## Mn6GaAgN2 (space group Fm-3m)
PBE results
calculated bandgap: 0.0 eV

## Nb<sub>3</sub>AlC<sub>2</sub> (space group #194)
RPBE results
density of states N(E) averaged over approximately E<sub>F</sub> ± 0.4 eV: 0.286 states/eV per atom

## In<sub>2</sub>AlN<sub>2</sub>Sb (space group #44)
PET-MAD-S 1.6 (machine-learned potential) results
E<sub>f</sub>: -0.1 eV atom⁻¹

## ZnGeN2 (space group R3m)
revPBE+D3(BJ) results
minimum optical phonon frequency ω<sub>min</sub> at the Γ point (imaginary modes negative): 116.6 cm⁻¹

## Ta<sub>2</sub>NbN<sub>3</sub> (space group #174), -0.75% biaxial strain in the (10-10) plane
PBE results
strain energy: 2.547 meV per atom
half-trace of the in-plane stress tensor (compression negative): -4.551 GPa

## MnS (space group #166), -1.2% biaxial strain in the (0001) plane
r²SCAN results
net magnetization: 0.0 μ_B/atom

## Li5Cl4Br (space group I4/mmm), at 12 GPa
HSE03 results
calculated bandgap: 7.3 eV

## Ni (space group Fm-3m)
LDA results
density of states N(E) averaged over approximately E<sub>F</sub> ± 0.2 eV: 1.609 states/eV per atom
Fermi velocity averaged over the Fermi surface: 2.926 10⁵ m/s
spin polarization near E<sub>F</sub>: -78.54 %
largest on-site spin moment: 0.639 μB
lab value: ordered moment 0.6 μB (fcc, for Ni, 0 K, neutron diffraction)

## Y<sub>2</sub>NiSi<sub>3</sub> (space group #187)
PET-OMat-S (machine-learned potential) results
V/N: 18 A^3/atom

## V2SnGe (space group Pmmm)
PBEsol results
E<sub>f</sub>: 0.1 eV atom⁻¹

## ScBiO<sub>2</sub>Te (space group #107), -3% biaxial strain in the (110) plane
PBEsol results
V/N: 17 A^3/atom

## BaCaTi<sub>2</sub>O<sub>6</sub> (space group #99), +3% biaxial strain in the (001) plane
PBE results
strain perpendicular to the (001) plane: -7.765 %